Computed values

ordered Zr1.75Ti0.25N in Imm2 by DFT-r2SCAN → Ti–neighbour distance averaged over the 3 closest atoms 2.141 angstrom